DFT results

At the GGA-PBEsol level, the band of the wag of SiH2 bonded to two Ge (one mode per cell) at the reacting site after the step SiH2(g) → SiH2* (at neighbouring atoms of two dimers in one row (bare Ge and bare Ge)) on bare silicon (001) surface with a 2×1 reconstruction (cell area 2.4 nm²) (remark: not checked against measurements; the product may have lower forms; rough, from few k-points) shows an infrared intensity (per cell, summed over both in-plane directions) of 520 km/mol.
According to GGA-PBEsol, the band of the C-C stretch of CH bonded to two C (mixed with the bend of CH bonded to two C; skeletal bend at Si bonded to C and three O; the 3rd highest in wavenumber of 4 such; one mode per cell) at the reacting site after the step O-H* + SiPh(OMe)3 → O-SiPh(OMe)2* + MeOH on a-SiO$_2$ (4.1 OH/nm²) (cell area 1.5 nm²) (remark: not checked against measurements; one small patch, and a learned potential made the glass; the product may have lower forms) has an infrared intensity (per cell, field normal to the surface) of 0.3 km/mol.